Calculated properties

We ran B3LYP-D4/C-PCM on the second reaction intermediate for Si–N bond cleavage by HCl in the silicon nitride cluster model SiF3-NHSiH3 in aqueous solution (3 further explicit waters, etchant at 1 mol/L, its parts already together, associative path; at this point: adduct) and found that its Si-N distance (bond to the leaving group) is 1.940 Å, its Si-O distance (new bond) is 1.668 Å and its angle between the new bond and the bond to the leaving group is 88 degrees.
When Ga-site Hg in InGaZnO4 (P2/m) (ordered cation arrangement, net magnetization 0 μB (q = +1), 1 μB (q = 0)) is calculated with HISS (remark: a lower electronic state was found; such values missed their lab check), the relaxation energy (charge +1, from the geometry of charge 0) is 0.85 eV, the Huang Rhys factor (charge +1, from the geometry of charge 0) is 17, the effective phonon energy (charge +1, along the +1/0 configuration coordinate) is 43 meV, the relaxation energy (charge 0, from the geometry of charge +1) is 0.97 eV, the Huang Rhys factor (charge 0, from the geometry of charge +1) is 21 and the effective phonon energy (charge 0, along the +1/0 configuration coordinate) is 41 meV.
We ran RPBE ΔSCF on r2SCAN+rVV10 geometries on a surface Ti atom (bonded to 3 O, and to O of the adsorbate; 0.6 Å above the adsorbate-free surface's top heavy atom) beside adsorbed atomic O on TiN(111) with a complete O monolayer at the would-be N positions and 1/3 ML of H bound to O (surface coverage 1.08 nm⁻²) (remark: its lab check passed, but had no case like this; an idealized termination; a bond of the surface opens) and found that its core-level Ti 2p3/2 binding-energy shift (relative to the substrate's own line) is 1.23 eV.
When MgZn2-type ZrRe2 (geometry optimized at the r²SCAN level) is calculated with HSE06 + Boltzmann transport with a constant mean free path (remark: the same calculation in r2SCAN missed its lab check), the apparent carrier density from the size of the mean Hall coefficient at 295 K is 9.91 ×10²² cm⁻³ and the Hall mobility at 295 K per nm of mean free path is 0.524 cm²/(V s).
We ran ωB97X-D3(BJ) on the gas-phase oxidative addition Rh(EtCp)(CO) + H2 → RhH2(EtCp)(CO) and found that its H-H distance (broken bond, in the product) is 1.88 Å, its H-H Mayer bond order (broken bond, in the product) is 0.03, its Rh-H distance (new bond in the product) is 1.55 Å and its Hirshfeld charge on the Rh in the product is 0.25 e.
We ran detailed balance with unit sticking on rev-vdW-DF2 on CH3CH(CH3)OH/γ-TiAl(110) (Al-terminated) (remark: this method missed its lab check on binding energies) and found that its log10 of the desorption rate constant in s⁻¹ (200 °C) is 8.2, its log10 of the desorption rate constant in s⁻¹ (300 °C) is 9.6 and its log10 of the desorption rate constant in s⁻¹ (400 °C) is 10.5.
We ran r2SCAN+rVV10 on the reaction [C2H2N3]* + MoO2Cl2 → Cl* + [C2H2N3]MoO2Cl at a full inhibitor layer of 1,2,4-triazole (bound by triazole + OH* → C2H2N3* + H2O; 3.4 per nm²), less one molecule per cell, on amorphous SiO2 with 4.1 OH/nm² (1.45 nm² supercell) (remark: one patch of a glass that a learned potential made; the slab has a lower form) and found that its Bader charge of the reacting Si atom at the transition state is 3.29 e, its Bader charge of the reacting N atom at the transition state is -0.77 e, its Bader charge of the reacting Mo atom at the transition state is 2.52 e and its Bader charge of the reacting Cl atom at the transition state is -0.75 e.
When an ordered alloy with Sb on 1 of 8 As sites in GaAs (F-43m) (neutral Ga8As7Sb cell of symmetry F-43m, in shear on (111) along [11-2], other stresses relaxed) is calculated with DFT (PBEsol), the true shear stress (at 1.4% shear strain) is 0.46 GPa, the true shear stress (at 3.5% shear strain) is 1.10 GPa, the true shear stress (at 7% shear strain) is 2.07 GPa, the true shear stress (at 10.5% shear strain) is 2.90 GPa, the true shear stress (at 14% shear strain) is 3.56 GPa and the true shear stress (at 17.5% shear strain) is 4.06 GPa.
We ran PBE0-D3(BJ) on the gas-phase reaction Pd(acac)2 + HF → PdF(acac) + Hacac (acac: acetylacetonato) and found that its magnitude of the transition state's imaginary frequency is 173 cm-1, its F-H distance in the transition state (breaking bond) is 0.985 Å, its Pd-O distance in the transition state (breaking bond) is 2.524 Å, its O-H distance in the transition state (forming bond) is 1.437 Å and its Pd-F distance in the transition state (forming bond) is 2.339 Å.
When the reaction [C4H8O]H* + HfCl4 → [C4H8O]HfCl3* + HCl at a full inhibitor layer of butanal (bound by butanal + H* → C4H9O*; 3.0 per nm²), less one molecule per cell, on hydroxylated m-ZrO2(-111) surface (4.5 bridging OH/nm²) (1.33 nm² supercell) is calculated with optB88-vdW//r2SCAN+rVV10 (remark: not checked against measurements; an unconfirmed saddle), the transition-state energy (relative to the separated reactants) is -0.49 eV and the activation barrier (from the adsorbed state) is 2.21 eV.
We ran ωB97X-D3(BJ) on gaseous SbCl2(NCO) (name: dichloro(isocyanato)antimony) and found that its Sb-Cl distance (center to ligand) is 2.326 Å, its Sb-N distance is 2.005 Å, its Cl-Sb-Cl angle is 96 degrees and its Cl-Sb-N angle is 97 degrees.
We ran r2SCAN meta-GGA on Be on Ru's site in B2 RuAl (Pm-3m) (remark: not checked against measurements) and found that its isotropic principal value of the elastic dipole (positive if it expands the crystal) is -2.0 eV.
We ran r2SCAN+rVV10 on rev-vdW-DF2 geometries on an ordered monolayer of the phosphonic acid C7H9O3P (R-PO(OH)2 → RPO3H* + H*, R = benzyl, H* on a surface anion) on unmodified Cu2O (111) surface (4.84 × 10¹⁴ molecules/cm², 3 per cell) (remark: this kind of calculation missed its lab check; such changes were mostly too negative; a non-stoichiometric surface may be more stable; not every molecule is bonded to the surface; protons moved, so the layer isn't quite the equation's product; includes a rearrangement of the surface) and found that its change in work function on coating (the step in the vacuum level, with no band bending) is -0.94 eV.
When a parallel-plate capacitor of wurtzite-type AlN(0001) with both Cu(001) plates grounded (8 cation planes thick, fcc Cu strained to fit the film, abrupt single-domain model, at the interface that the polarization points toward) is calculated with r2SCAN+rVV10 (remark: not checked against measurements; the electrode is strained by up to 6.4%), the distance from the film's outermost cations to the electrode's first plane is 2.18 Å, the buckling of the electrode's first plane is 0.08 Å, the Bader charge of the nearer half of the electrode is -4.28 e/nm², the mean Bader charge of the film's outermost N is -2.39 e and the greatest height of the film's N beyond its outermost cations is -0.61 Å.
When a C atom (in C3H6O2; bonded to 3 H and C) of reacted EtCOOH (inserted into a surface Si-Si bond) on dimerized Si(100) (2×1) fully covered by OH/H pairs, one per dimer, with the OH groups in line along one side of the row (surface coverage 0.85 nm⁻²) is calculated with PBEsol ΔSCF on r2SCAN+rVV10 geometries (remark: other products may be lower), the core-level C 1s binding energy (from the vacuum level of the adsorbate-free surface, calibrated to one measured line) is 289.29 eV.
We ran ωB97M-V/C-PCM//B3LYP-D4 with no outer waters and a literature proton hydration energy on the aqueous equilibrium [Ge(C2H3O2)(OH)4]⁻ + H2O ⇌ [Ge(C2H3O2)(OH)5]²⁻ + H⁺ (ligand, in any protonation state: acetate) (remark: the same calculation in ωB97M-V/SMD missed its lab check) and found that its pKa at 25 °C is 22.5.